According to rev-vdW-DF2//r²SCAN+rVV10, an inhibitor layer of benzenethiol (bound by PhSH → C6H5S* + ½ H2) on Cu(111) (clean surface) (1.48 nm² surface unit cell) (remark: r2SCAN+rVV10 missed its lab check on layers' densities and losses; the full layer is bonded otherwise than a lone molecule) has a reaction energy per added molecule (from 4.7 to 5.4 per nm²) of -0.63 eV and a reaction energy per added molecule (from 5.4 to 6.1 per nm²) of 3.16 eV.

According to PBE0-D3(BJ), gaseous AlF3(NH3) has a Al-F distance (centre to ligand) of 1.657 Å, a Al-N distance (centre to ligand) of 1.994 Å, an intrinsic atomic orbital charge on the central Al of 1.65 e and a Bader charge on the central Al of 2.57 e.

According to r²SCAN+rVV10, the band of the bend of OH bonded to Si (the higher in wavenumber of 2 such; one mode per cell) at the reacting site after the step Hf-O-H* + SiCl4 → Hf-O-SiCl3* + HCl (earlier: HfCl4 binds at O-H and loses Cl as HCl, then H2O replaces the grafted group's Cl with OH, releasing HCl (three times)) on α-cristobalite SiO2(101) with 4.9 single silanols per nm² (1.6 nm² cell) (remark: the product may have lower forms) has a share of the named motion in the band of 77 %.

At the HSE06 on r²SCAN geometries level, an O atom (bonded to 1 In and 3 Zn; 3.74 Å from the defect) at interstitial H (charge -1; as H on metal; nearest metals In at 1.8 Å, Ga at 2.3 Å, Ga at 2.7 Å, Zn at 2.8 Å and Zn at 3.0 Å) in amorphous In-Ga-Zn oxide (In:Ga:Zn = 4:2:3) (remark: such values missed their lab check; a learned potential made the glass; usually not the lowest form at this charge) shows a quadrupole coupling C_Q of ¹⁷O of 2.06 MHz.

At the rev-vdW-DF2//r²SCAN+rVV10 level, trimethylaluminum (TMA) adsorbed on clean MgO(100) (adsorbed as the whole molecule, 0.71 per square nanometre) (remark: not checked against measurements; counts from the monomer, though the vapour can be largely dimers) shows an adsorption energy (negative if bound) of -1.65 eV.

At the HSE06 on r²SCAN geometries level, an H atom (of a hydroxyl; nearest O at 0.980 and 2.63 Å; its O has In at 2.18 Å (which has 6 O), In at 2.18 Å (6 O), In at 2.27 Å (6 O)) at interstitial H (charge -1; as a hydroxyl; nearest metals Zn at 2.3 Å, In at 2.5 Å, In at 2.6 Å, In at 2.6 Å and In at 2.8 Å) in amorphous In-Ga-Zn-O (In:Ga:Zn = 4:1:1) (remark: such values missed their lab check, which had only other elements; a learned potential made the glass; it may ionize in a larger cell; metals trap two of the electrons, and in HSE06 such forms are almost never as stable as charge +1) shows a quadrupole coupling C_Q of ²H of 0.260 MHz and a field-gradient asymmetry η of 0.06.

According to rev-vdW-DF2, the band of the antisymmetric O-H stretch of hydrogen-bonded OH2 bonded to Zn (4 modes per cell) on hydroxylated wurtzite ZnO(10-10), with 3.0 terminal OH, 3.0 bridging OH and 3.0 H2O per nm² (1.3 nm² cell) has a mean length of the stretching bonds of 1.019 Å.

At the DD-r²SCAN level, an yttrium substitutional in diamond cubic silicon in Fd-3m, No. 227 (total magnetization (μB): 1 for q = 0, 0 for q = -1) (remark: such values missed their lab check) shows a vertical emission energy if radiative (electron capture at charge 0) of 0.44 eV, a vertical photoionization energy (electron release from charge -1) of 0.73 eV, a vertical emission energy if radiative (hole capture at charge -1) of 0.42 eV and a vertical photoionization energy (hole release from charge 0) of 0.71 eV.

At the transition-state theory on rev-vdW-DF2//r²SCAN+rVV10 level, TiCl4 adsorbed on a full inhibitor layer of acetylacetone (enol) (bound by Hacac → C5H7O2* + ½ H2; 3.4 per nm²) on bare TiN(100) surface (1.78 nm² surface unit cell) (remark: not checked against measurements; the adsorbed precursor is ionized, so this holds only at about one per cell; with estimated vibrations) shows a Arrhenius activation energy of molecular desorption (250 °C) of 0.67 eV, a log10 of the rate constant of molecular desorption in s⁻¹ (150 °C) of 8.2, a log10 of the rate constant of molecular desorption in s⁻¹ (250 °C) of 9.8 and a log10 of the rate constant of molecular desorption in s⁻¹ (350 °C) of 10.8.

At the DFT (PBEsol) level, rutile-phase TiO2 containing 1 Gd and 1 Ta in place of Ti atoms per 8 formula units (lowest-energy configuration found, relaxed to zero stress, space group Cm, parent rutile axes with a ≤ b) (remark: the same calculation in r2SCAN+rVV10 missed its lab check; the cell is polar, so this may be a frozen ferroelectric's response; its symmetry isn't settled; undoped rutile TiO2 comes out much too soft) shows a soft-mode frequency along a of -11 cm-1, a soft-mode frequency along b of -11 cm-1, a soft-mode frequency along c of 81 cm-1, a soft-mode share of the ionic permittivity along a of 0.19, a soft-mode share of the ionic permittivity along b of 0.19 and a soft-mode share of the ionic permittivity along c of 0.30.

According to harmonic transition-state theory on r²SCAN+rVV10//rev-vdW-DF2, the splitting of surface-bound SiF3 into surface-bound SiF2 and one fluorine adatom on the nickel/silicon-terminated (010) face of NiSi (b the shortest axis, c the longest) (remark: the same calculation in rev-vdW-DF2 missed its lab check on barriers) has a log10 of the forward rate constant in s⁻¹ (200 °C) of 8.1, a log10 of the forward rate constant in s⁻¹ (300 °C) of 8.9, a log10 of the forward rate constant in s⁻¹ (400 °C) of 9.5 and a log10 of the backward rate constant in s⁻¹ (300 °C, per site at unit coverages) of 5.4.

According to transition-state theory with Eckart tunneling on r²SCAN-D4//ωB97X-D3(BJ), the gas-phase silylation reaction Co(CH2CHCH2)(CO)3 + SiH2Cl2 → Co(SiHCl2)(CO)3 + CH3CHCH2 (remark: not checked against measurements; part of the path wasn't followed, so the barrier may be higher) has a log10 of the rate constant in cm³ molecule⁻¹ s⁻¹ (100 °C, high-pressure limit) of -25.7, a log10 of the rate constant in cm³ molecule⁻¹ s⁻¹ (200 °C, high-pressure limit) of -23.4, a log10 of the rate constant in cm³ molecule⁻¹ s⁻¹ (300 °C, high-pressure limit) of -21.9 and a log10 of the rate constant in cm³ molecule⁻¹ s⁻¹ (400 °C, high-pressure limit) of -20.9.

At the HSE06 on r²SCAN+rVV10 geometries level, vacancy-compensated Mg-doped Pca2₁ HfO2, Mg on 3.12% of cation sites and vacancies on 1.56% of O sites (unstressed, one Hf31MgO63 SQS, uniform polarization inversion, polar → tetragonal → reversed polar) (remark: not checked against measurements) shows a switching barrier of 62.1 meV per formula unit.

At the r²SCAN+rVV10 level, the etch step (*N)2(*NH)SiH + HF(g) + H2O(g) → (*N)2(*NH)SiF + H2(g) + H2O(g) (HF replacing H, with H2O as the proton's relay) on β-Si3N4(0001) with 6.0 NH2 and 6.0 NH per nm² (1.50 nm² cell) (remark: charges from the smooth valence density) shows a Bader charge of the reacting Si atom at the transition state of 3.04 e, a Bader charge of the reacting F atom at the transition state of -0.83 e and a Bader charge of the reacting O atom at the transition state of -1.24 e.

At the RPBE level, the Σ43 (761)[-111] symmetric tilt grain boundary in fcc Ir (remark: not checked against measurements; may depend on the cell's size) shows a work of separation of 3.77 J/m².

At the LAK on r²SCAN geometries level, an O atom (bonded to 1 In, 1 Ga and 1 Zn at 1.81 to 2.10 Å) in amorphous InGaZnO4 of low density (4.75 g/cm³) (defect-free, quenched sample 3) (remark: such values missed their lab check; a learned potential made the glass) shows a quadrupole coupling C_Q of ¹⁷O of 4.05 MHz.

At the RPBE ΔSCF on r²SCAN+rVV10 geometries level, a surface Ru atom (bonded to 9 Ru, and to O of the adsorbate; 1.1 Å below the adsorbate-free surface's top heavy atom) beside intact adsorbed MoOCl4 on Ru(0001)-(2×2) with 0.25 ML of O in hcp sites (areal coverage of 0.99 per square nanometer) (remark: its lab check passed, but had no case like this; at best metastable, as a reacted form is lower) shows a core-level Ru 3d5/2 binding energy (from the Fermi level, calibrated to one measured line) of 279.69 eV and a core-level Ru 3d5/2 binding-energy shift (relative to the substrate's own line) of -0.30 eV.

According to LAK on r²SCAN geometries, an O atom (bonded to 2 In and 1 Ga at 1.84 to 2.38 Å) in In-Ga-O in the amorphous phase (In:Ga at. ratio 1:1) (quenched, defect-free, sample ID 3) (remark: such values missed their lab check; a learned potential made the glass) has a quadrupole coupling C_Q of ¹⁷O of 5.23 MHz.

At the HSE06 on r²SCAN+rVV10 geometries level, Ga in place of Al at the 180° domain wall on (11-20) in wurtzite AlN (the armchair inversion boundary, charge 0, one defect per 107 Å² of wall) (remark: not checked against measurements) shows a binding energy to the wall (positive if they attract) of 0.002 eV and a size of its energy difference between the two domains of 0.000 eV.

According to ωB97M-V//r²SCAN+rVV10, NF3 adsorbed on hydroxylated rutile SnO2(110), with 4.7 terminal OH and 4.7 bridging OH per nm² (coverage 0.78 per nm², intact) (remark: not checked against measurements; depends on the slab's thickness) has an adsorption energy (negative if bound) of -0.25 eV.

At the unimolecular rate theory on r²SCAN-D4//PBE0-D3(BJ) level, gaseous Sc(Me-amd)Cp2 (10 Pa in 100 Pa of N2, Me-amd: N,N'-dimethylacetamidinate) (remark: the same calculation in ωB97M-V missed its lab check on main-group rates; faster routes may be missing) shows a log10 of an upper bound on the total one-step unimolecular decomposition rate in s⁻¹ (100 °C) of -20.2, a log10 of an upper bound on the total one-step unimolecular decomposition rate in s⁻¹ (200 °C) of -12.3, a log10 of an upper bound on the total one-step unimolecular decomposition rate in s⁻¹ (300 °C) of -7.7, a log10 of an upper bound on the total one-step unimolecular decomposition rate in s⁻¹ (400 °C) of -4.3 and a temperature at which an upper bound on the total one-step unimolecular decomposition rate reaches 0.01 s⁻¹ of 500 °C.

At the a collision-limit estimate on ωB97M(2)//PBE0-D3(BJ) level, the gas-phase reaction [ZnCl(OMe)]2 → 2 ZnCl(OMe) (remark: not checked against measurements) shows a log10 of an upper bound on the high-pressure rate constant in s⁻¹ (200 °C) of -2.6, a log10 of an upper bound on the high-pressure rate constant in s⁻¹ (300 °C) of 1.2 and a log10 of an upper bound on the high-pressure rate constant in s⁻¹ (400 °C) of 3.8.

At the RPBE//rev-vdW-DF2 level, the decomposition of adsorbed cyclic CH(SiI)CHCHCHCH to adsorbed cyclopentadienyl and adsorbed SiI on the silicon-terminated (011) surface of IrSi (axes ordered b < a < c) (remark: no saddle, as the path falls straight to the products; further bonds break past the saddle) shows an energy of the proposed path's top above the adsorbed reactant of 0.17 eV.

At the PBE0-D3(BJ)//ωB97X-D3(BJ) level, the gas-phase dissociative ionization e⁻ + Me2SO → CH3S(O)CH2⁺ (rearranged) + H + 2 e⁻ (parent molecule: dimethyl sulfoxide) (remark: not checked against measurements) shows a thermochemical threshold energy at 0 K of 11.53 eV.